DFT results

compound & symmetry & method & result \\
\hline
NiRh4CuIn2 & P4/mmm & DFT (r2SCAN) & closest Ni–Rh contact distance 2.66 angstrom; closest Rh–In contact distance 2.66 angstrom; closest Rh–Cu contact distance 2.68 angstrom \\
C14H12BBrN2O2 & C2/m & r2SCAN+rVV10 & closest H–O contact distance 0.99 angstrom; closest C–H contact distance 1.08 angstrom; closest C–N contact distance 1.32 angstrom; closest B–O contact distance 1.36 angstrom; nearest-neighbour spacing d(C–C) 1.37 angstrom; closest C–Br contact distance 1.91 angstrom \\
Ba8MgAu2 & C2/m & DFT (r2SCAN) & closest Ba–Au contact distance 3.37 angstrom; closest Ba–Mg contact distance 3.84 angstrom \\
HfPdCu4 & F-43m & DFT (r2SCAN) & nearest-neighbour spacing d(Cu–Cu) 2.41 angstrom; closest Hf–Cu contact distance 2.83 angstrom; closest Pd–Cu contact distance 2.83 angstrom \\
TlCuCrCl6 & C2 & r2SCAN+U+rVV10 & closest Cu–Cl contact distance 2.30 angstrom; closest Cr–Cl contact distance 2.32 angstrom; closest Tl–Cl contact distance 3.09 angstrom \\
C14H9BrN2 & P21 & r2SCAN+rVV10 & closest C–H contact distance 1.08 angstrom; closest C–N contact distance 1.31 angstrom; nearest-neighbour spacing d(C–C) 1.37 angstrom; closest C–Br contact distance 1.90 angstrom \\
Ag2UO2(SeO3)2 & P21/c & DFT (r2SCAN) & closest Se–O contact distance 1.69 angstrom; closest U–O contact distance 1.79 angstrom; closest Ag–O contact distance 2.26 angstrom \\
Cs3BiO3 & P213 & r2SCAN+rVV10 & closest Bi–O contact distance 2.06 angstrom; closest Cs–O contact distance 2.85 angstrom \\
Sc2MgCrC & P4/mmm & DFT (r2SCAN) & closest Cr–C contact distance 1.97 angstrom; closest Sc–C contact distance 2.34 angstrom; closest Sc–Mg contact distance 3.05 angstrom \\
NiRh2Sn4 & C2/m & DFT (r2SCAN) & closest Ni–Sn contact distance 2.62 angstrom; closest Rh–Sn contact distance 2.63 angstrom \\
RbK2IrO2 & Pnnm & DFT (r2SCAN) & closest Ir–O contact distance 1.89 angstrom; closest K–O contact distance 2.58 angstrom; closest Rb–O contact distance 3.06 angstrom \\
Hf6GaSn & Pm-3 & DFT (r2SCAN) & nearest-neighbour spacing d(Hf–Hf) 2.72 angstrom; closest Hf–Ga contact distance 3.07 angstrom; closest Hf–Sn contact distance 3.08 angstrom \\